Calculated properties

DFT (PBEsol) run on I6LaRbTl2 (R3), neutral Tl vacancy (V_Tl) (site 2 of 2), periodic cell with 30 atoms (remark: doubtful) finished: cell spin magnetic moment = 0.397 μB, maximum site-projected spin moment = 0.070 μB
DFT (PBEsol) run on K4Ag2SbBi (Amm2), neutral Bi vacancy, 32-atom cell (remark: doubtful: the moment doesn't fit the electron count, so bands are partly filled on this k-mesh) finished: cell spin magnetic moment = 0.736 μB, maximum site-projected spin moment = 0.024 μB